- löllingite-type ruthenium diarsenide, (100) face, 10.9 Å thin film: DFT-PBEsol mean distance to the closest neighbouring atom 2.394 Å, vertical distance between the film's topmost and bottommost nuclei 9.997 Å, min. internuclear distance 2.354 Å
- B1 lithium hydride, (110) face, 18.3 Å thin film: hybrid DFT (HSE06) valence band maximum below the vacuum level 5.02 eV
- Na₂ClF [P4/mmm]: DFT-PBE cell volume per atom 18.7 Å3/atom
- SnSSe [P2/m], 2D sheet, thickness 1 layer: r²SCAN+D3(BJ) valence band maximum below the vacuum level 6.45 eV
- Cs2AuCuO2 [C2/m], (010) surface, 5.8 Å film: r²SCANh valence band maximum below the vacuum level 2.39 eV
- Bi3SbTe6 [Cm]: PBE+D4 cell volume per atom 33.5 Å3/atom
- TaVC [P-3m1]: DFT-PBE electronic density of states near the Fermi level (within about 0.4 eV) 0.473 states/eV per atom
- CSi₇ [R3], point defect As_Si (site 3 of 3), 1 of 28 replaced: WC electronic density of states near the Fermi level (within about 0.4 eV) 0.208 states/eV per atom
- HfS₂ (hafnium disulfide) [P6₃mc], 2D sheet, 2-layer: r²SCAN+rVV10 electron affinity (EA) 5.16 eV
- Co₃Ni₃Cd₂N₂ [Pmmm]: DFT (r2SCAN) electronic density of states near the Fermi level (within about 0.4 eV) 0.517 states/eV per atom, electron spin polarization in an energy window around EF -55.91 %, largest single-site spin moment (m_max) 1.357 μB
- HfTi₂N₃ [Immm], (001) face, 13.7 Å thin film: DFT-PBE workfunction 3.22 eV
- Na2LiN3O6 [Imm2]: DFT-PBEsol (remark: doubtful: it includes the strain energy of another functional's geometry) E_mix (ref. NaNO₂ and LiNO₂, both Imm2) 11.84 meV atom⁻¹